- a-InGaZnO (In:Ga:Zn = 5:1:6), Zn atom (bonded to 4 O; 2.86 Å from the defect) at an O vacancy holding one H (charge +1; as H on metal; the missing O was bonded to 2 In and 2 Zn; nearest metals In at 1.8 Å, In at 2.1 Å, Zn at 2.4 Å, Zn at 2.7 Å and Zn at 2.9 Å): LAK on r2SCAN geometries (remark: such values missed their lab check; a learned potential made the glass; includes a lasting rearrangement of the glass; the sign means little, as η is near 1) ⁶⁷Zn quadrupolar coupling constant C_Q -19.8 MHz
- SiC (F-43m), in compression along [111], other stresses relaxed: HSE06 on r2SCAN geometries (remark: not checked against measurements) ideal strength in compression (estimated at the strain where the r2SCAN stress peaks) 139.9 GPa